Interstitial F in anatase TiO2 (I41/amd) was studied in hybrid DFT (HSE06) (remark: the guest may have taken a host atom's site), where its d_min(F–Ti), q = +3 equals 2.06 Å, its d_min(F–Ti), q = +2 equals 2.06 Å and its d_min(F–Ti), q = +1 equals 2.06 Å.
Within DD-RSH-CAM, a substitutional F impurity at the O site in rhombohedral BaTiO3 (R3m, No. 160) is found to have a d_min(F–Ti), q = +1 of 2.18 Å, a displacement of F from the lattice site in charge state +1 of 0.05 Å, a d_min(F–Ti), q = 0 of 2.12 Å and a displacement of F from the lattice site in charge state 0 of 0.01 Å.